At the CCSD(T)//PBE0-D3(BJ) level, the gas-phase reaction Rh(iPr-amd)(CO)2 + NH3 → Rh(NH2)(CO)2 + HiPr-amd (iPr-amd: N,N'-diisopropylacetamidinato) (remark: not checked against measurements; the saddle lies below the separated products; the barrier from the reactants' complex may be much higher) shows an activation enthalpy at 298 K (one step, from separated reactants) of 12.5 kJ/mol.